Compound & Symmetry & System & Method & Remark & Surface energy γ [J/m^2] \\
\hline
A15 Nb$_3$Os(221) surface & Pm$\bar{3}$n & - & GGA-PBEsol & - & 3.06 \\
AuCd$_7$Sb$_{16}$(213) surface & I222 & - & r2SCAN+rVV10 & - & 0.46 \\
SrLa$_2$Se$_4$(321) surface & I$\bar{4}$2d & - & r2SCAN+rVV10 & - & 0.80 \\
pseudowollastonite-type SrGeO3 & C2/c & (110) surface & r²SCAN & - & 0.77 \\
Mg$_2$HgZn$_2$Se$_5$(001) surface & I$\bar{4}$m2 & - & r²SCAN & may be polar & 1.33 \\
Ag$_8$In$_7$RhTe$_8$Se$_8$(24$\bar{1}$) surface & C2 & - & r2SCAN+rVV10 & - & 0.46 \\
ScRhSi(101) surface & Pnma & - & r²SCAN & - & 1.65 \\
ScZr3N4 & Cmmm & (010) surface & r²SCAN & - & 1.55 \\
Ca$_7$Mg(O$_2$)$_8$(01$\bar{1}$) surface & P1 & - & r²SCAN & - & 0.70 \\
LaPt$_2$Al$_2$(112) surface & P4/nmm & - & r²SCAN & - & 1.22 \\
CaB$_4$S$_7$(010) surface & Pmn2$_1$ & - & r²SCAN & - & 0.43 \\
Lu11Y12TaO26(O2)11 & P1 & (10-1) surface & r²SCAN & - & 1.15 \\
Ag$_2$CdSnTe$_4$(001) surface & I$\bar{4}$2m & - & r2SCAN+rVV10 & may be polar & 0.77 \\
NiMn2S4 & Imma & (011) surface & r²SCAN & - & 0.76 \\
Eu3Ge5 & P-62m & (21-31) surface & r²SCAN & - & 0.82 \\
SrPd$_2$Ga$_2$(113) surface & P4/nmm & - & r²SCAN & - & 1.00 \\
GdMg$_2$Cu(010) surface & Cmcm & - & r²SCAN & - & 1.03 \\
Y$_8$Rh$_5$C$_{12}$(001) surface & C2/m & - & r²SCAN & - & 1.60 \\
Ag$_2$BiO$_3$(102) surface & Pnn2 & - & r²SCAN & may be polar & 0.62 \\
Au$_2$Ga$_2$Sb(10$\bar{1}$2) surface & P6$_3$/mmc & - & r²SCAN & - & 0.61 \\
CaCd$_2$As$_2$(10$\bar{1}$1) surface & P$\bar{3}$m1 & - & r²SCAN & - & 0.47 \\
Zn$_8$In$_8$SbP$_7$S$_8$(001) surface & P1 & - & r²SCAN & - & 0.61 \\
Ni$_5$O$_4$(AsO$_4$)$_2$(130) surface & C2/m & - & r²SCAN & - & 1.22 \\
La$_5$Ge$_2$C$_2$(210) surface & Pbam & - & r2SCAN+rVV10 & - & 1.01 \\
Mg$_4$PdGa$_3$(103) surface & Pmm2 & - & r²SCAN & - & 0.89 \\
CaFe$_2$SiC(001) surface & Cmcm & - & r²SCAN & - & 2.11 \\
Cu$_2$HgGeSeS$_3$(110) surface & Cm & - & r²SCAN & - & 0.42 \\
Zr2Mn3Ir & R-3m & (10-17) surface & r²SCAN & - & 2.26 \\
Ca3Zr2O7 & Cmcm & (311) surface & r²SCAN & - & 1.27 \\
Li$_4$Ag$_4$In(11$\bar{2}$0) surface & P$\bar{3}$m1 & - & r²SCAN & - & 0.76 \\
PdAl$_4$Si(01$\bar{1}$8) surface & R$\bar{3}$m & - & r²SCAN & - & 1.13 \\
MnNi$_4$Ga$_3$(01$\bar{1}$5) surface & R$\bar{3}$m & - & r²SCAN & - & 1.54 \\